Computed values

1. ordered In0.5GaAl0.5O3 (space group Cm, no. 8), -0.8% (001) biaxial strain: MACE-MPA-0 (machine-learned potential) volume 11.5 Å³ per atom